Task: estimate the r2SCAN result for LiCuSc₂Te₄ (I4̄2m).
Answer: calculated minimum direct energy gap 1.540 eV

Task: estimate the DD-RSH-CAM result for ZnGaAsS (R3m).
Answer: calculated minimum direct energy gap 2.058 eV

Q: What does TPSSh give for LuCuSe₂ (Pnma)?
A: The calculated minimum direct energy gap is 2.052 eV.

Q: What does r2SCAN give for ordered SnS₀.₄Te₀.₆ (Cm) (+2% (001) biaxial strain)?
A: The calculated minimum direct energy gap is 0.395 eV.